{"compound": "monoclinic Ge6S5", "space_group": "C2/m", "method": "TM", "remark": "doubtful: it includes the strain energy of another functional's geometry", "formation energy [eV per atom]": -0.10}
{"compound": "monoclinic intermetallic V3Co2", "space_group": "C2/c", "method": "r²SCAN", "formation energy [eV per atom]": 0.06}
{"compound": "cubic molybdenum iridium nitride (Mo3IrN)", "space_group": "Pm-3m", "method": "r²SCAN", "formation energy [eV per atom]": -0.25}
{"compound": "trigonal intermetallic Hf3TiPd12", "space_group": "P-3m1", "method": "r²SCAN", "formation energy [eV per atom]": -0.83}
{"compound": "cubic niobium selenide (Nb3Se)", "space_group": "Pm-3n", "method": "MS-B86bl", "formation energy [eV per atom]": -0.19}
{"compound": "cubic francium potassium aluminum chloride (Fr2KAlCl6)", "space_group": "Fm-3m", "method": "PET-MAD-S 1.6 (machine-learned potential)", "formation energy [eV per atom]": -2.14}
{"compound": "NbS", "space_group": "Fm-3m", "method": "MS-PBEl", "formation energy [eV per atom]": -0.35}
{"compound": "orthorhombic intermetallic Zr2AgAuHg4", "space_group": "Amm2", "method": "PBEsol", "formation energy [eV per atom]": -0.24}